Crystal	System	Functional	Remark	Initial-state contribution to the mean oxygen 1s binding-energy shift from the same atoms in the absence of the defect [eV]
amorphous In-Ga-Zn oxide (In:Ga:Zn = 3:1:2)	20 O atoms (those within 4 Å of the defect) at an O vacancy with one H 4.0 Å away (charge -1; as H on metal; the missing O was bonded to 2 In and 2 Zn; the metals nearest to the vacant site are In at 1.3 Å, In at 1.7 Å, In at 2.8 Å, Zn at 3.8 Å and Ga at 3.8 Å)	r2SCAN	not checked against measurements; a learned potential made the glass; metals trap two of the electrons, and in HSE06 such forms are almost never as stable as charge +1; without the cell's charged background, about 0.2 eV higher per unit of positive charge	-0.14
low-density amorphous structure of InGaZnO$_4$ at 4.75 grams per cubic centimetre	11 O atoms (those within 4 Å of the defect) at an O vacancy with one H 3.0 Å away (charge -1; as H on metal; the missing O was bonded to 2 In and 1 Zn; the metals nearest to the vacant site are In at 1.4 Å, In at 2.4 Å, Zn at 2.6 Å, Ga at 3.1 Å and In at 3.7 Å)	r2SCAN	not checked against measurements; a learned potential made the glass; metals trap two of the electrons, and in HSE06 such forms are almost never as stable as charge +1; without the cell's charged background, about 0.2 eV higher per unit of positive charge	-0.30
amorphous Ga-Zn oxide (Ga:Zn = 5:1)	12 O atoms (those within 4 Å of the defect) at an O vacancy (charge 0; the missing O was bonded to 2 Ga and 1 Zn; nearest metals Ga at 1.6 Å, Ga at 1.6 Å, Zn at 2.3 Å, Ga at 2.9 Å and Ga at 3.2 Å)	r2SCAN	not checked against measurements; a learned potential made the glass	0.01
non-crystalline In–Ga–Zn oxide with [In]:[Ga]:[Zn] = 1:2:1	11 O atoms (those within 4 Å of the defect) at an O vacancy (charge 0; the missing O was bonded to 1 In and 2 Ga; nearest metals Ga at 1.6 Å, In at 1.9 Å, Ga at 2.4 Å, Zn at 2.8 Å and In at 3.6 Å)	r2SCAN	not checked against measurements; a learned potential made the glass	0.02